DFT results

| Formula | Space group | Case | Functional | Remark | Substitution energy [eV] |
|---|---|---|---|---|---|
| YAgO2 | P63/mmc | N substituting for O, 1 in 16 | SevenNet-0 (machine-learned potential) | - | 4.47 |
| orthorhombic TaAl$_{3}$ (tantalum trialuminide) | Cmmm | Nb dopant on a Ta site, substitution level 1/9 | PET-OMAD-S (machine-learned potential) | - | -0.25 |
| tetragonal Al$_{2}$SbAs | P$\bar{4}$m2 | Ge dopant on an As site, substitution level 1/8 | DFT-LDA | - | 1.46 |
| KBiF₆ | #206 | Cs-for-K substitution (Cs_K), substitution level 1/4 | GGA-PBE | - | -0.09 |
| monoclinic Mo$_{4}$SSe$_{7}$ | Pm | Cl dopant on a Se site (site 5 of 7), substitution level 1/14 | DFT-LDA | doubtful: it includes the strain energy of another functional's geometry | 0.26 |
| CdI2-type magnesium dibromide | P$\bar{3}$m1 | Te dopant on a Br site, biaxial ε$_{∥}$ = -0.5% on (0001), doping level 1/18 | MACE-MPA-0+D3(BJ) (machine-learned potential) | - | 2.84 |
| YFe2Si2 | I4/mmm | Sb substituting for Si, 1 in 10 | PET-OMat-S (machine-learned potential) | - | 1.37 |
| rhombohedral ZrSiC$_{2}$ | R3m | Ga dopant on a Si site, substitution level 1/7 | MACE-MPA-0 (machine-learned potential) | - | 0.40 |